Computed values

Q: What does LAK on r²SCAN geometries give for an O atom (bonded to 4 In; 3.85 Å from the defect) at interstitial H (charge -1; as H on metal; nearest metals Ga at 1.6 Å, In at 2.8 Å, In at 3.1 Å, In at 3.3 Å and Ga at 3.3 Å) in amorphous InGaZnO_x (In/Ga/Zn molar ratio 4/1/1) (remark: such values missed their lab check; a learned potential made the glass; usually not the lowest form at this charge)?
A: The ¹⁷O quadrupole coupling constant (C_Q) is 1.82 MHz.